Computed values

- Au₄Sr₂Ba (space group I4̄2d), 197Au Mössbauer spectrum: r²SCAN quadrupole splitting (Au) -1.16 mm/s, field gradient Vzz (Au) -10.5 ×10²¹ V/m², field gradient's asymmetry (Au) 0.47
- Al₃AuRhNiZr₃ (space group P6̄), 197Au Mössbauer spectrum: r²SCAN quadrupole splitting (Au) 2.27 mm/s, field gradient Vzz (Au) 21.4 ×10²¹ V/m², field gradient's asymmetry (Au) 0.00
- AuCu₆Si₂ (space group C2/m), 197Au Mössbauer spectrum: r²SCAN quadrupole splitting (Au) -2.88 mm/s, field gradient Vzz (Au) -25.4 ×10²¹ V/m², field gradient's asymmetry (Au) 0.66
- Ga₆IrSr (space group P4/mmm), 193Ir Mössbauer spectrum: r²SCAN quadrupole splitting (Ir) 0.58 mm/s, field gradient Vzz (Ir) 3.73 ×10²¹ V/m², field gradient's asymmetry (Ir) 0.00
- AuRhSr₂ (space group Amm2), 197Au Mössbauer spectrum: r²SCAN quadrupole splitting (Au) 2.96 mm/s, field gradient Vzz (Au) 25.5 ×10²¹ V/m², field gradient's asymmetry (Au) 0.78
- PdIrSi₂ (space group Pmc2₁), 193Ir Mössbauer spectrum: r²SCAN quadrupole splitting (Ir) 2.12 mm/s, field gradient Vzz (Ir) 13.7 ×10²¹ V/m², field gradient's asymmetry (Ir) 0.14
- AuCuK₄Sb₂ (space group C2/m), 197Au Mössbauer spectrum: r²SCAN+rVV10 quadrupole splitting (Au) -5.12 mm/s, field gradient Vzz (Au) -48.3 ×10²¹ V/m², field gradient's asymmetry (Au) 0.05
- AuRhNi₂ (space group P4/mmm), 197Au Mössbauer spectrum: r²SCAN quadrupole splitting (Au) 0.99 mm/s, field gradient Vzz (Au) 9.31 ×10²¹ V/m², field gradient's asymmetry (Au) 0.00
- IrI₄ (space group C2/m), 193Ir Mössbauer spectrum: r²SCAN+rVV10 quadrupole splitting (Ir) 0.68 mm/s, field gradient Vzz (Ir) 4.24 ×10²¹ V/m², field gradient's asymmetry (Ir) 0.53
- AuLa₄Ge₃ (space group Pmm2), 197Au Mössbauer spectrum: r²SCAN quadrupole splitting (Au) 3.43 mm/s, field gradient Vzz (Au) 30.8 ×10²¹ V/m², field gradient's asymmetry (Au) 0.54
- AuLi₂Rb₃F₉ (space group P3̄m1), 197Au Mössbauer spectrum: r²SCAN quadrupole splitting (Au) 3.50 mm/s, field gradient Vzz (Au) 33.0 ×10²¹ V/m², field gradient's asymmetry (Au) 0.01
- Bi₂AuK₃ (space group C2/c), 197Au Mössbauer spectrum: r²SCAN+rVV10 quadrupole splitting (Au) -5.22 mm/s, field gradient Vzz (Au) -48.8 ×10²¹ V/m², field gradient's asymmetry (Au) 0.23